{"formula": "BaSr2Ca2O5", "sg": "C2/m", "xc": "r²SCAN0", "remark": "doubtful: it includes the strain energy of another functional's geometry", "energy of mixing from BaSr4O5 and BaCa4O5 in the C2/m structure [meV/atom]": 14.25}